The (130) surface of Ba3SrO4 (Cmmm) (ending in half a plane of BaSr over O, from the bulk band edges) was studied in HSE06, where its VBM depth below vacuum equals 3.1 eV.
the BaH2TeO2F4 (110) surface (Pmn21, no. 31) (terminated by half a plane of H2F2 over F) was studied in r2SCAN, where its surface energy σ equals 0.4 J/m².
Within r2SCAN, the (100) surface of BaZnOS (Cmcm) (ending in BaZnOS over BaZnOS) is found to have a depth of empty surface states below the conduction band minimum of 0.24 eV and a mean of the two principal surface stresses (tension positive) of -0.6 N/m.
Within r2SCAN with HSE06 band edges, the Cu_Mg defect in wurtz-stannite Cu2MgSiS4 is found to have a number of unpaired electrons (q = 0) of 1 and a number of unpaired electrons (q = -1) of 0.00.